First-principles data

Task: estimate the r2SCAN with semicore states result for an O atom (bonded to 1 In, 1 Ga and 1 Zn at 1.89 to 2.00 Å) in low-density non-crystalline InGaZnO4 (mass density 5.24 g/cm³) (defect-free quenched configuration #8) (remark: such values missed their lab check; a learned potential made the glass).
Answer: quadrupole coupling C_Q of ¹⁷O 5.11 MHz